{"formula": "Sc2AlRuO6", "sg": "R3", "xc": "DFT-PBE", "V/N [Å^3/atom]": 10.7}
{"formula": "In2PAs", "sg": "No. 156", "case": "ε_[0001] = -1%, uniaxial", "xc": "PET-OMat-S (machine-learned potential)", "V/N [Å^3/atom]": 27.9}